Simulation summary

formula	system	functional	remark	lowest harmonic frequency in the band [cm⁻¹]	harmonic wavenumber of the highest mode in the band [cm⁻¹]	harmonic vibrational wavenumber for light polarised along the surface normal [cm⁻¹]	harmonic vibrational frequency (E ∥ surface) [cm⁻¹]
SiO$_{2}$(101) (α-cristobalite, 4.9 single silanols/nm²)	band of the rock of CH3 bonded to Si (the highest in wavenumber of 3 such; 3 modes per cell) at the reacting site before the step O-SiMe3* + ZrCp(NMe2)3 → O-Zr(C5H5)(NMe2)2* + SiMe3(NMe2) (earlier: SiMe3(NMe2) binds at O-H and loses NMe2 as HNMe2), cell area 1.6 nm²	r²SCAN+rVV10	such values missed their lab check in r2SCAN+rVV10	852	875	873	857